{"formula": "amorphous In-Ga-Zn-O (In:Ga:Zn = 1:2:1)", "case": "In atom (neighbours O at 2.06, 2.10, 2.11, 2.25 and 2.25 Å; nearest metal Zn at 3.14 Å), pristine structure from quench run 3", "xc": "r2SCAN meta-GGA", "remark": "not checked against measurements; a learned potential made the glass", "initial-state In 1s binding energy relative to the average for indium in the defect-free film [eV]": 0.02}
{"formula": "pair of neutral B and Fe atoms in vacuum", "case": "lowest-energy electronic solution found, vs. two non-interacting atoms", "xc": "scalar-relativistic LDA", "remark": "not checked against measurements", "interatomic potential energy U(r) at r = 0.35 Å [eV]": 752.2, "interatomic potential energy U(r) at r = 0.4 Å [eV]": 535.1, "interatomic potential energy U(r) at r = 0.45 Å [eV]": 390.8, "interatomic potential energy U(r) at r = 0.5 Å [eV]": 287.9, "interatomic potential energy U(r) at r = 0.6 Å [eV]": 154.8, "interatomic potential energy U(r) at r = 0.7 Å [eV]": 82.78}
{"formula": "polar orthorhombic (Pca21) HfO2 with Sc on 6.25% of the cation sites, compensating vacancies on 1.56% of the O sites and uncompensated vacancies on 1.56% of the O sites", "case": "stress-free, one quasi-random Hf30Sc2O62 cell, single domain, axis 1 the long one and 3 along the polarization as counted from fluorite", "xc": "DFT-LDA", "remark": "not checked against measurements", "C44 [GPa]": 88, "C55 [GPa]": 93, "C66 [GPa]": 128}
{"formula": "surface reaction Al(CH3)2Cl2* + Rh(PF3)2* ⟶ Rh(CH3)(PF3)2* + Al(CH3)Cl2* on the Al/Rh-terminated RhAl(110) slab", "xc": "r2SCAN+rVV10//rev-vdW-DF2", "remark": "this method puts whole depositions too far uphill", "ΔEr (each adsorbed species calculated separately) [eV]": 0.04}